[rev-vdW-DF2] SnO [Pca21], sheet, 2 layers: ionization potential = 5.26 eV; vs expt.: SnO (P4/nmm): ionisation energy = 4.65 eV (film, p-type, measured in air, photoelectron spectroscopy in air)